Within r²SCAN+D4, LaAlO3 [Imma] (+3.6% biaxial strain in the (001) plane, other dimensions held) (remark: doubtful) is found to have a hole mass (harmonic mean over directions) of 1.718 m_e.
GaAl2NP2 [Imm2] was studied in PBE, where its hole mass (harmonic mean over directions) equals 0.537 m_e.
ClF3 [Cmc2_1] was studied in rev-vdW-DF2, where its hole mass (harmonic mean over directions) equals 3.897 m_e.
Within PBE+rVV10L, ordered YTa0.5Nb0.5O4 [C2] is found to have a hole mass (harmonic mean over directions) of 1.797 m_e.
Within PBE, Mn2SSe [C222] (remark: doubtful) is found to have a hole mass (harmonic mean over directions) of 1.686 m_e.
Within PBEsol, Zr4GeO10 [R-3m] is found to have a hole mass (harmonic mean over directions) of 1.273 m_e.
Within PBEsol, ordered Ge0.5Si0.5O2 [C2] (+3% [001] uniaxial strain) (remark: doubtful) is found to have a hole mass (harmonic mean over directions) of 3.626 m_e.
Within PBEsol+D3, ordered ZnTe0.25Se0.75 [P-43m] (at p = 8 GPa) is found to have a hole mass (harmonic mean over directions) of 0.218 m_e.